DFT results

crystal; space group; method; result
Sc4In3Ga; P4/mmm; r2SCAN; "absorptive part of the interband relative permittivity at 3 eV 15; absorptive part of the interband relative permittivity at 5 eV 11"
NaB13C2; Imma; r2SCAN; "m_e* along b 0.65 m0; conduction-band effective mass along a 1.3 m0; effective mass of electrons along the crystallographic c axis 2.8 m0"
V2Co3Ru; Cmmm; r2SCAN; "d ln M/d ln V 2.60; bulk modulus of elasticity 206 GPa"
CsCuS4; P-1; r2SCAN with spin–orbit coupling; "SOC-induced valence-band spin splitting 0.00 meV; valence-band linear Rashba/Dresselhaus spin-splitting coefficient 0.00 eV Å; magnitude of the conduction-band spin splitting 0.00 meV; conduction-band spin-splitting constant α 0.00 eV Å"
Ag3NiO8P2; C2/m; r2SCAN+U; "mean Bader charge on silver atoms 0.85 e; mean Bader charge on nickel atoms 1.46 e; mean Bader charge on phosphorus atoms 3.85 e; mean Bader charge on oxygen atoms -1.46 e"
Ca3Cu2Sn3; C2/m; r2SCAN; "ε′(633 nm) -5.5; imaginary part of the dielectric constant at a wavelength of 633 nm 14"
PbPd6Sc; P4/mmm; r2SCAN; "absorptive part of the interband relative permittivity at 3 eV 14; absorptive part of the interband relative permittivity at 5 eV 7.4"
Al2HfTa2; P4/mbm; r2SCAN; "bare Drude plasma energy 4.25 eV; lowest bare plasma energy over all polarisations 2.56 eV; lowest bulk plasmon energy 18.64 eV; solar energy absorption of an opaque layer 48 %; visible transmittance T_vis at a film thickness of 10 nm 29 %; spectral extent of optical hyperbolicity 0.00 eV"
Li3MnN3Na; R-3; r2SCAN; V/N 10.8 Å³/atom
RbTlPtF6; P312; r2SCAN shifted to the HSE06 gap; "E_onset (direct absorption, α = 1/μm) 4.15 eV; theoretical blueshift of the absorption onset from the bandgap 0.02 eV; E_onset (direct absorption, α = 10/μm) 5.81 eV; linear absorption coefficient (direct transitions, 589 nm) 0.00 per μm; ideal solar conversion efficiency of a 0.5 micron thick PV cell without phonon-assisted absorption 0.0 %"
Au3SbSn2; C2/c; r2SCAN; ρλ product along the least favorable axis 26.7 ×10⁻¹⁶ Ω m²
Ga2LaZn2; I4/mmm; r2SCAN; V/N 19.5 Å³/atom
GaMg3Y3Zn2; P-62m; r2SCAN; "size of the Ga NMR quadrupolar coupling C_Q 11.4 MHz; maximum gallium nuclear quadrupole resonance (NQR) frequency 5.72 MHz"
Zr2GaC; R3m; r2SCAN; "Zr–C nearest-neighbor distance 2.28 Å; Zr–Ga nearest-neighbor distance 3.00 Å"
Pt2RhTa; P4/mmm; r2SCAN; density of states at the Fermi energy 0.19 per eV per atom
La3Rh2Sn4; C2/m; r2SCAN; V/N 26.2 Å³/atom
cubic BaO3Pb; -; r2SCAN; "mean Bader charge on barium atoms 1.61 e; mean Bader charge on lead atoms 2.16 e; mean Bader charge on oxygen atoms -1.25 e"
Ce3Sn5; Cmcm; r2SCAN; ΔE_f -0.71 eV per atom
AsF6NS2; C2/m; r2SCAN+rVV10; "elastic stiffness C11 48.0 GPa; elastic stiffness C12 8.8 GPa; elastic stiffness C13 17.5 GPa; elastic stiffness C22 23.4 GPa; elastic stiffness C23 17.1 GPa; elastic stiffness C33 26.2 GPa"
Ge2La3Sc; Immm; r2SCAN; V/N 28.4 Å³/atom
Ca3Mg4Sn4; Immm; r2SCAN; "mean Bader charge on calcium atoms 1.37 e; mean Bader charge on magnesium atoms 1.46 e; mean Bader charge on tin atoms -2.49 e"
MnRaS3; P63/mmc; r2SCAN; "manganese 3d occupation number per atom 5.3; occupied Mn 3d band centre relative to the VBM -3.51 eV; sulfur 3p occupation number per atom 4.9; occupied S 3p band centre relative to the VBM -2.62 eV"
AgBiP2S6; P-1; r2SCAN+rVV10; "elastic shear modulus 17.5 GPa; E 43.7 GPa; transverse contraction ratio 0.25; volumetric mass density 4.33 g/cm^3; bulk modulus of elasticity 25.6 GPa; universal anisotropy factor A_U 1.8"
NaOH·4H2O; C2; r2SCAN+rVV10; "O–H nearest-neighbor distance 0.97 Å; Na–O nearest-neighbor distance 2.32 Å"
Cs2Np2(PO4)F7; P21/c; r2SCAN+U; "depth of the opposite-spin VBM below the overall VBM 0.83 eV; energy of the other spin channel's band edge above the conduction band minimum 1.03 eV"
AgCaLaPt; Amm2; r2SCAN; "L* (CIELAB colour) 73; CIELAB a* 1; b* (CIELAB color) 2; C* (CIELAB color) 2"
H2KO4P; P21/c; r2SCAN shifted to the HSE06 gap; "E_onset (direct absorption, α = 1/μm) 8.16 eV; theoretical blueshift of the absorption onset from the bandgap 0.85 eV; E_onset (direct absorption, α = 10/μm) 9.14 eV; linear absorption coefficient (direct transitions, 589 nm) 0.00 per μm; ideal solar conversion efficiency of a 0.5 micron thick PV cell without phonon-assisted absorption 0.0 %"
LiNpO2(AsO4); P-1; r2SCAN shifted to the HSE06 gap; "principal refractive index at 589 nm (42° from a) 1.77; refractive index at 589 nm for light polarized at 27° to b 1.79; principal index of refraction at λ = 589 nm with vibration direction 48° from c 1.82"
Cd2CoF6; P42/mnm; r2SCAN+U shifted to the HSE06 gap; "refractive index for 589 nm light polarised normal to the c axis 1.55; n (E ∥ c, λ = 589 nm) 1.58"
AgF6SrZn; C2/c; r2SCAN; incompressibility 63 GPa
Ba3CaMo2O9; C2; r2SCAN+U; "mean Bader charge on barium atoms 1.60 e; mean Bader charge on calcium atoms 1.56 e; mean Bader charge on molybdenum atoms 2.61 e; mean Bader charge on oxygen atoms -1.28 e"
C12H16AgClN4O6; P-421c; r2SCAN+rVV10; "electron effective mass in the ab plane 6.6 m0; effective mass of electrons along the crystallographic c axis 26 m0"